Formula, Symmetry, System, Method, Computed smallest direct gap [eV]
tetragonal K2CdSnS4, No. 121, +1% equibiaxial strain in (110), SCAN0, 4.155
Ti2CN4, P-3m1, -, r2SCAN, 1.737
cubic LiGaC, No. 216, fixed LiAlC cell, HSE06, 3.127
Sr2ZnO2ClBr, I4mm, -, DD-PBE0, 5.897